Calculated properties

* Li2CoGeO4 [P2/m], -1% uniaxial strain along [010]: PET-OMat-S (machine-learned potential) average volume per atom 9.1 A^3/atom